Simulation summary

Mn2ZnAl (P4/mmm) / PBEsol / atomic volume: 12.8 Å3/atom
SnSi5C6 (R3), -0.8% biaxial strain in the (0001) plane / PBEsol / atomic volume: 11.0 Å3/atom
TiSi (titanium monosilicide) (Cmmm), +1.6% biaxial strain in the (010) plane / r²SCAN / atomic volume: 14.5 Å3/atom
Sn2ZrSiO6 (Amm2) / MACE-MPA-0 (machine-learned potential) / atomic volume: 14.3 Å3/atom